DFT (PBEsol) predicts that Mg3Al3Sb3SO2 (space group Cm) has a mean atomic volume of 22.0 Å^3/atom.
SevenNet-l3i5 (machine-learned potential) gives AgCuAlTe₃ (space group P1) a mean atomic volume of 29.7 Å^3/atom.